Computed values

Calculations on Ga4 Hg1 Sb4 Te1 [R3m] (calculated at 300 K) with r²SCAN+rVV10 yield a frequency below which heat is carried (50%) of 57 cm-1 and a frequency below which heat is carried (90%) of 86 cm-1. Calculations on holes in the valence band of bismuth scandium selenide (BiScSe3) [R3m] with r²SCAN + spin-orbit coupling (remark: The undoped crystal's own electrons and holes change the coefficient by 10 μV/K or more up to 10¹⁸ per cm³ at 600 K and up to 10¹⁹ at 900 K, and the second set's often at heavier doping and lower temperature too. Those values hang on the gap, and on giving electrons and holes the same relaxation time. r2SCAN usually makes a gap too narrow. HSE06 gives these bands a gap of 0.65 eV) yield a Seebeck coefficient at 600 K (doping 1e+18 per cm³) of 473 μV/K, a Seebeck coefficient at 600 K (doping 1e+19 per cm³) of 316 μV/K, a Seebeck coefficient at 600 K (doping 1e+20 per cm³) of 153 μV/K and a Seebeck coefficient at 600 K (doping 1e+21 per cm³) of 46 μV/K. With r²SCAN+U, we obtain for strontium vanadium oxide (Sr4V3O10) [Immm] (remark: In frozen waves, with the same functional and other k-points, the mode nearest to the one at 581 cm⁻¹ lies at 606, so that frequency is doubtful) a highest mode slope of 3.6 cm-1/GPa, a highest mode Gruneisen parameter of 0.90, a least Gruneisen parameter of modes from 50 cm-1 of 0.67 and a bulk modulus of 156 GPa. With r²SCAN + spin-orbit coupling, we obtain for n-type conduction in zinc zirconium oxide (ZnZrO3) [R-3c] a Seebeck coefficient at 900 K (doping 1e+18 per cm³) of -568 μV/K, a Seebeck coefficient at 900 K (doping 1e+19 per cm³) of -372 μV/K, a Seebeck coefficient at 900 K (doping 1e+20 per cm³) of -195 μV/K and a Seebeck coefficient at 900 K (doping 1e+21 per cm³) of -126 μV/K.